{"compound": "F interstitial at the asymmetric Σ75 (3 -4 0)/(2 -11 10) grain boundary in bcc Mo (52.2°)", "system": "site ranked 16 of 129 by stability with a machine-learned interatomic potential (1 = most stable), 0.67 solute atoms/nm²", "method": "DFT-PBEsol", "remark": "not checked against measurements", "segregation energy relative to the most stable bulk Mo site (negative = bound) [eV]": -2.48}